crystal	space group	theory	result
KLi3Ni4F12	Im-3, No. 204	r²SCAN+U	Néel point 83 K; T_MFA 115 K; Curie–Weiss θ -116 K; spin-wave bandwidth 30 meV; maximum magnon velocity v_max 9.9 km/s
MgMnP2O7	P-1, No. 2	r²SCAN+U	Néel point 4.9 K; T_MFA 10 K; Curie–Weiss θ -3.9 K; spin-wave bandwidth 1.4 meV; maximum magnon velocity v_max 0.51 km/s; velocity of the slowest spin waves 0.10 km/s
Cu2PtO4	C2/m, No. 12	r²SCAN+U	Néel point 38 K; T_MFA 72 K; Curie–Weiss θ -25 K; spin-wave bandwidth 51 meV; maximum magnon velocity v_max 15 km/s; velocity of the slowest spin waves 0.32 km/s
RbWOBr4	C2/m, No. 12	r²SCAN+U+rVV10	Néel point 4.7 K; T_MFA 18 K; Curie–Weiss θ 15 K; spin-wave bandwidth 18 meV; maximum magnon velocity v_max 1.6 km/s